Q: What does PBEsol+DMFT give for Mn on a lattice site in cubic Cu (copper) [Fm3̄m] (12.5% Mn-doped)?
A: The largest lasting magnetic moment of any d shell in the paramagnetic regime is 3.569 μB and the maximum equal-time d-shell moment is 3.688 μB.

Q: What does PBEsol+DMFT give for the (11-20) surface of Mo2C [R-3m] (5.9 Å film)?
A: The largest lasting magnetic moment of any d shell in the paramagnetic regime is 0.167 μB, the maximum equal-time d-shell moment is 1.782 μB and the effective mass enhancement is 1.131.

Task: estimate the PBEsol+DMFT result for a neutral Ba vacancy (site 3 of 3) in KBa3Nb4O12 [P4/mmm] (40-atom cell).
Answer: largest lasting magnetic moment of any d shell in the paramagnetic regime 0.144 μB and maximum equal-time d-shell moment 1.424 μB

Task: estimate the PBEsol+DMFT result for hexagonal Zr₂Co₃Al (101̄0) [P6₃/mmc] (4.4 Å thick film).
Answer: largest lasting magnetic moment of any d shell in the paramagnetic regime 0.726 μB, maximum equal-time d-shell moment 1.549 μB and effective mass enhancement 1.594

Q: What does PBEsol+DMFT give for tetragonal CrAl₈ [I4/mmm]?
A: The largest lasting magnetic moment of any d shell in the paramagnetic regime is 2.563 μB and the maximum equal-time d-shell moment is 3.068 μB.

Task: estimate the PBEsol+DMFT result for tetragonal RuIrO₄ [I4₁md].
Answer: largest lasting magnetic moment of any d shell in the paramagnetic regime 0.361 μB, maximum equal-time d-shell moment 1.499 μB and effective mass enhancement 1.263

Task: estimate the PBEsol+DMFT result for tetragonal CuAsO₄ [I4₁md].
Answer: largest lasting magnetic moment of any d shell in the paramagnetic regime 0.229 μB, maximum equal-time d-shell moment 0.997 μB and effective mass enhancement 1.557

Q: What does PBEsol+DMFT give for a Mg substitutional on Cu in infinite-layer CaCuO₂ (25% Mg-doped)?
A: The largest lasting magnetic moment of any d shell in the paramagnetic regime is 0.400 μB and the maximum equal-time d-shell moment is 0.901 μB.

Q: What does PBEsol+DMFT give for a Bi substitutional on Fe in L12 Fe₃Ge (4.17% Bi-doped)?
A: The largest lasting magnetic moment of any d shell in the paramagnetic regime is 1.998 μB and the maximum equal-time d-shell moment is 2.439 μB.

Q: What does PBEsol+DMFT give for cubic LaNiBi [F4̄3m]?
A: The largest lasting magnetic moment of any d shell in the paramagnetic regime is 0.018 μB and the maximum equal-time d-shell moment is 0.956 μB.

Task: estimate the PBEsol+DMFT result for a N substitutional on O (4-fold site) in tetragonal BaCaCuBiO₅ [P4mm] (1 of 20 replaced).
Answer: largest lasting magnetic moment of any d shell in the paramagnetic regime 0.033 μB and maximum equal-time d-shell moment 0.462 μB

Q: What does PBEsol+DMFT give for monoclinic Rb₂NbF₂Br₄ [C2/m]?
A: The largest lasting magnetic moment of any d shell in the paramagnetic regime is 0.921 μB and the maximum equal-time d-shell moment is 1.523 μB.

Q: What does PBEsol+DMFT give for monoclinic CoCrP₂ [P2₁/m]?
A: The largest lasting magnetic moment of any d shell in the paramagnetic regime is 0.325 μB and the maximum equal-time d-shell moment is 1.902 μB.

Task: estimate the PBEsol+DMFT result for monoclinic ZrVO₄ [P2/c].
Answer: largest lasting magnetic moment of any d shell in the paramagnetic regime 0.978 μB and maximum equal-time d-shell moment 1.538 μB

Q: What does PBEsol+DMFT give for orthorhombic FeCoNi [Pnma]?
A: The largest lasting magnetic moment of any d shell in the paramagnetic regime is 1.824 μB and the maximum equal-time d-shell moment is 2.389 μB.

Task: estimate the PBEsol+DMFT result for a Sb substitutional on Nb (next to 2 C and 4 N) in tetragonal TiNb₃C₂N₂ [I4/mmm] (1 of 12 replaced).
Answer: largest lasting magnetic moment of any d shell in the paramagnetic regime 0.107 μB and maximum equal-time d-shell moment 1.637 μB

Q: What does PBEsol+DMFT give for orthorhombic AgCuF₃ (1 0 0) [Pnma] (8.3 Å thick film)?
A: The largest lasting magnetic moment of any d shell in the paramagnetic regime is 0.964 μB and the maximum equal-time d-shell moment is 0.984 μB.

Task: estimate the PBEsol+DMFT result for W substituting for Ti (7-fold site) in Ti5Se4 [I4/m] (1 in 15).
Answer: largest lasting magnetic moment of any d shell in the paramagnetic regime 0.216 μB and maximum equal-time d-shell moment 1.650 μB

Q: What does PBEsol+DMFT give for a neutral Pt-on-Co antisite in CoPt2Ni2 [I4mm] (25-atom cell)?
A: The largest lasting magnetic moment of any d shell in the paramagnetic regime is 1.379 μB and the maximum equal-time d-shell moment is 1.819 μB.

Task: estimate the PBEsol+DMFT result for δ-manganese orthogermanate (0 1 0) (13.9 Å thick film) (remark: not the ground state).
Answer: largest lasting magnetic moment of any d shell in the paramagnetic regime 4.842 μB and maximum equal-time d-shell moment 4.858 μB

Task: estimate the PBEsol+DMFT result for the (1 0 0) facet of orthorhombic Co₂Ge (dicobalt germanide) [Pnma] (4.9 Å thick film).
Answer: largest lasting magnetic moment of any d shell in the paramagnetic regime 1.283 μB, maximum equal-time d-shell moment 1.745 μB and effective mass enhancement 2.993

Task: estimate the PBEsol+DMFT result for tetragonal Mg₂ZrFeRh₄ [P4/mmm].
Answer: largest lasting magnetic moment of any d shell in the paramagnetic regime 2.975 μB and maximum equal-time d-shell moment 3.098 μB

Q: What does PBEsol+DMFT give for a Rh substitutional on In in orthorhombic indium monosulfide (12.5% Rh-doped)?
A: The largest lasting magnetic moment of any d shell in the paramagnetic regime is 0.188 μB and the maximum equal-time d-shell moment is 1.224 μB.

Task: estimate the PBEsol+DMFT result for a Zn substitutional on Fe (site 2 of 3) in monoclinic Hf₆Fe₅Rh [C2/m] (1 of 10 replaced).
Answer: largest lasting magnetic moment of any d shell in the paramagnetic regime 0.391 μB and maximum equal-time d-shell moment 1.702 μB